a-InGaZnO4, O atom (bonded to 1 In and 2 Zn at 1.89 to 2.03 Å), no defects, quench #4 / r²SCAN (remark: such values missed their lab check; a learned potential made the glass) / ¹⁷O C_Q: 5.44 MHz / EFG tensor asymmetry: 0.63